Crystal  Space group  Case  Theory  WF [eV]
YCr4Al8  I4/mmm  (100) surface, ending in Al over Al and 4 Cr  DFT (r2SCAN)  4.6
tetragonal La₃O₂Sn(001) surface  No. 139  O termination above 2 La  DFT (r2SCAN)  1.6